r²SCAN with HSE06 band edges run on huntite-type B4Ga3NdO12, beryllium dopant on a boron site (BeB), atomic position 9e: 0.44, 0, 0.5 (remark: further charges may be stable) finished: zero-phonon line for electron capture in charge state 0 = 5.26 eV, E_rel (e⁻ capture at q = 0) = 1.25 eV, average phonon energy for electron capture in charge state 0 = 74 meV, lower bound to the Huang-Rhys S factor for electron capture at a centre in charge state 0 = 17.0, classical electron capture barrier ΔEb (initial charge 0) = 3.20 eV, luminescence band maximum for radiative capture of an electron by the defect with charge 0 = 4.01 eV
r²SCAN with HSE06 band edges run on olivine-type Al2MgS4, hydrogen interstitial (H_i), at the chemical potential limit most favorable to the defect finished: formation energy in the +1 charge state with the Fermi level at the valence band maximum = -0.31 eV, formation energy in the 0 charge state with the Fermi level at the valence band maximum = 2.93 eV, formation energy in the -1 charge state with the Fermi level at the valence band maximum = 4.37 eV
DFT (r2SCAN) run on Ba1.8Ca0.2CuO3 [Immm], random alloy finished: ΔE_mix = 20.8 meV/atom, Ω (regular solution model) = 0.692 eV per shared site, net spin magnetization = 0.00 μB per atom, density = 6.11 g/cc, excess volume over the linear Vegard interpolation between end members = 0.5 %
r²SCAN+rVV10 with HSE06 band edges run on As2Ba2Mg [Cmc2_1], lanthanum dopant on a barium site (LaBa), Wyckoff site 4a, (x, y, z) = (0, 0.04, 0), atomic chemical potentials minimizing the defect formation energy finished: defect formation enthalpy with the Fermi energy at midgap = -0.19 eV
DFT (r2SCAN) run on Mn2MoP12 [C2/c], (20-1) facet, outermost layer P, subsurface P, P and P finished: surface relaxation Δz of the outer P atoms (relative to the slab center, outward positive) = -0.16 Å
hybrid DFT (HSE06) run on monoclinic ZrO2 [P21/c], La on Zr's site next to interstitial H (remark: the host may rearrange around La_Zr–H_i(+2); the host may rearrange around La_Zr(+1)) finished: pairing energy (La_Zr⁺ + H_i⁺ -> (La_Zr–H_i)²⁺, energy cost of separating the pair) = 0.12 eV
hybrid DFT (HSE06) run on c-Si, substitutional indium impurity next to a substitutional phosphorus impurity (InSi–PSi) finished: pairing energy (p-type limit, EF = Ev, energy cost of separating the pair) = 0.74 eV, pairing energy (EF = Ev + Eg/2, energy cost of separating the pair) = 0.88 eV, pairing energy (n-type limit, EF = Ec, energy cost of separating the pair) = 0.88 eV, pairing energy (neutral pair from neutral constituents, energy cost of separating the pair) = 1.89 eV
r²SCAN+rVV10 run on Br2PRh [P3m1] finished: minimum phosphorus–bromine bond distance d_min = 2.19 Å, minimum rhodium–phosphorus bond distance d_min = 2.29 Å, minimum rhodium–bromine bond distance d_min = 2.67 Å